Calculated properties

pristine AlN(10-10), ordered monolayer of the phosphonic acid C11H25O3P (R-PO(OH)2 → RPO3H* + H*, R = undecyl, H* on a surface anion), 3.24 molecules/nm², 1 per cell by r2SCAN+rVV10 on rev-vdW-DF2 geometries (remark: this kind of calculation missed its lab check; such changes were mostly too negative; protons moved, so the layer isn't quite the equation's product) => vacuum level shift ΔE_vac on coating, excluding band bending 0.81 eV
bare Pd(111) substrate, ordered monolayer of the carboxylic acid C5H10O2 (R-COOH → RCOO* + ½ H2, R = butyl), 3.81 molecules/nm², 1 per cell by optB88-vdW on rev-vdW-DF2 geometries (remark: this kind of calculation missed its lab check; r2SCAN+rVV10's magnetism here may be an artefact; such changes were mostly too negative; noisy by about 0.05 eV) => work function difference (coated minus uncoated) -0.92 eV
bare m-ZrO₂(001) surface, ordered monolayer of the alcohol C8H18O (R-OH → RO* + H*, R = octyl, H* on a surface anion), 2.48 molecules/nm², 2 per cell by optB88-vdW on rev-vdW-DF2 geometries (remark: this kind of calculation missed its lab check; such changes were mostly too negative; the surface may rebuild to a lower form) => vacuum level shift ΔE_vac on coating, excluding band bending -0.97 eV
bare Al(111), ordered monolayer of the carboxylic acid C12H24O3 (R-COOH → RCOO* + ½ H2, R = 11-hydroxyundecyl), 3.63 molecules per nm², 1 per cell by BEEF-vdW on rev-vdW-DF2 geometries (remark: this kind of calculation missed its lab check; such changes were mostly too negative; a thicker slab binds a little more weakly) => work function difference (coated minus uncoated) -1.18 eV
bare Au(111) substrate, ordered monolayer of the phosphonic acid C18H39O3P (R-PO(OH)2 → RPO3* + H2, R = octadecyl), 4.58 molecules/nm², 1 per cell by BEEF-vdW on rev-vdW-DF2 geometries (remark: this kind of calculation missed its lab check; such changes were mostly too negative; without the herringbone reconstruction) => work function difference (coated minus uncoated) 0.28 eV
bare m-HfO₂(-111) surface, ordered monolayer of the carboxylic acid C7HF5O2 (R-COOH → RCOO* + H*, R = pentafluorophenyl, H* on a surface anion), 3.44 molecules/nm², 3 per cell by BEEF-vdW on rev-vdW-DF2 geometries (remark: this kind of calculation missed its lab check; such changes were mostly too negative) => vacuum level shift ΔE_vac on coating, excluding band bending -0.25 eV
bare wurtzite ZnO(10-10), ordered monolayer of the sulfonic acid C18H38O3S (R-SO3H → RSO3* + H*, R = octadecyl, H* on a surface anion), 2.98 molecules per nm², 1 per cell by optB88-vdW on rev-vdW-DF2 geometries (remark: this kind of calculation missed its lab check; such changes were mostly too negative) => vacuum level shift ΔE_vac on coating, excluding band bending 0.03 eV
bare Re(0001), ordered monolayer of the amine C8H19N (R-NH2 → RNH2*, R = octyl), 4.36 molecules per nm², 2 per cell by r2SCAN+rVV10 on rev-vdW-DF2 geometries (remark: this kind of calculation missed its lab check; such changes were mostly too negative) => work function difference (coated minus uncoated) -2.99 eV